Calculated properties

Compound, Space group, Case, Theory, Remark, Result
Cu2As, "P4/nmm, #129", "(001)-oriented single crystal, current direction [100], completely diffuse boundary scattering at the surfaces", r²SCAN + a Boltzmann size-effect model, not checked against measurements; its bulk resistivity comes from a calculation that missed its lab check, "ρ_film (5 nm, 295 K) 18.8 uOhm cm; ρ_film (10 nm, 295 K) 15.6 uOhm cm; ρ_film (20 nm, 295 K) 13.8 uOhm cm"
A15 Mo3Al, Pm-3n, "averaged over orientations, single crystal with fully diffuse surfaces", PBEsol + a Boltzmann size-effect model, not checked against measurements; its bulk resistivity comes from a calculation that missed its lab check, "ρ_film (5 nm, 295 K) 33.0 uOhm cm; ρ_film (10 nm, 295 K) 25.9 uOhm cm; ρ_film (20 nm, 295 K) 22.2 uOhm cm; ρ_film (50 nm, 295 K) 20.2 uOhm cm"
SrAg2Si2, "I4/mmm, #139", "(110) single crystal, in-plane transport perpendicular to [1-11], fully diffuse surface scattering (p = 0)", r²SCAN + a Boltzmann size-effect model, not checked against measurements; its bulk resistivity comes from a calculation that missed its lab check, "ρ_film (5 nm, 295 K) 25.1 uOhm cm; ρ_film (10 nm, 295 K) 18.1 uOhm cm; ρ_film (20 nm, 295 K) 14.3 uOhm cm"
LiPtGa2, "Fm-3m, #225", "(110)-oriented single crystal, current direction [1-10], completely diffuse boundary scattering at the surfaces", r²SCAN + a Boltzmann size-effect model, not checked against measurements; its bulk resistivity comes from a calculation that missed its lab check, "ρ_film (5 nm, 295 K) 19.1 uOhm cm; ρ_film (10 nm, 295 K) 15.0 uOhm cm; ρ_film (20 nm, 295 K) 12.7 uOhm cm"